Calculated properties

NaCa2VF8 (Cmmm) by HSE -> calculated least direct gap 3.63 eV